Calculated properties

compound & case & functional & distance from the Si atom to its nearest neighbour, Zn (charge 0) [Å] & displacement of the Si atom from the lattice site (charge 0) [Å] & distance from the Si atom to its nearest neighbour, Zn (charge -1) [Å] & displacement of the Si atom from the lattice site (charge -1) [Å] \\
\hline
zinc-blende ZnS & silicon atom occupying a sulfur lattice site & HSE06 & 2.34 & 0.08 & 2.29 & 0.09 \\